Calculated properties

At the PBEsol level, Cr1 Ga1 Ir1 Ru1 (F$\bar{4}$3m) (remark: not the ground state) shows a lattice constant a of 5.965 Å, a volumetric mass density of 12.99 g/cm3, a ⟨d$_{NN}$⟩ of 2.583 Å and a shortest interatomic distance d$_{min}$ of 2.583 Å. According to r²SCAN+SOC, Cu13Zn3 (P-6m2) has a density of electronic states g(E) within roughly 0.4 eV on either side of the Fermi level of 0.273 states/eV per atom. At the r2SCAN level, the (11$\bar{2}$0) surface of F6 Li2 Nb1 (P$\bar{3}$1m) (film thickness 9.9 Å) shows a ⟨d$_{NN}$⟩ of 1.904 Å, a distance between the top and bottom atomic planes of the slab of 9.143 Å and a shortest interatomic distance d$_{min}$ of 1.697 Å. According to GAM, Ta substituting for Ca (10-fold site) in Ca3SiO (Imma) (1 in 18) (remark: doubtful: it includes the strain energy of another functional's geometry) has a substitutional energy of 3.68 eV. According to HISS, Co2 Pd12 Rh1 (C2/m) (remark: doubtful: the cells may be in different spin or electronic states, so their differences needn't come from the stated change) has a density of electronic states g(E) within roughly 0.4 eV on either side of the Fermi level of 0.367 states/eV per atom. At the HSE06 level, the neutral point defect V$_{O}$ in O1 S1 Y1 (Cmce) (36-atom simulation cell) shows a theoretical largest energy gap near the Fermi level of 1.095 eV and a theoretical occupied-unoccupied gap of 1.095 eV. At the PET-OMAD-S (machine-learned potential) level, the neutral point defect V$_{Zr}$ (10-fold site) in Co1 Si3 Zr3 (C2/m) (42-atom cell, chemical potentials of the pure elements) shows an energy of formation of 3.70 eV. At the sX-LDA level, Bi1 Sb1 Te3 (C2/m) shows a density of electronic states g(E) within roughly 0.4 eV on either side of the Fermi level of 0.203 states/eV per atom. At the r²SCAN+D4+SOC level, the point defect Cd$_{In}$ in Ag5 In1 (R32) (sublattice concentration 1/4) shows a density of electronic states g(E) within roughly 0.4 eV on either side of the Fermi level of 0.248 states/eV per atom. According to PBEsol, the (11$\bar{2}$0) surface of Al1 N1 V2 (P6$_{3}$/mmc) (film thickness 7.1 Å) has a WF of 3.86 eV. At the r²SCAN+SOC level, Ta2Re4W (C2/m) shows a theoretical band gap of 0.00 eV. At the r2SCAN level, Co3 Ga2 Ge2 (Immm) shows a theoretical band gap of 0.00 eV. According to HSE06, the point defect Fe$_{Si}$ in O2 Si1 (I$\bar{4}$2d) (dopant: Fe, 6.25%) (remark: doubtful) has a theoretical largest energy gap near the Fermi level of 2.359 eV. Experimentally, undoped O2 Si1 (amorphous) has a band gap of 8.9 eV (approximate). According to PBEsol, the (001) surface of La8Al2Ge (C2/m) (6.7 Å film) has a WF of 3.06 eV. At the HSEsol level, Sc1 Ta4 V7 (P2/m) (two widely spaced dopants) (remark: doubtful: the average over energy may be far from the value at the Fermi level itself, and can even change the other way) shows a density of electronic states g(E) within roughly 0.4 eV on either side of the Fermi level of 1.037 states/eV per atom. At the PBEsol level, the (11$\bar{2}$0) surface of C4 Hf1 Mo1 Zr2 (R3m) (film thickness 4.8 Å) shows a WF of 3.72 eV.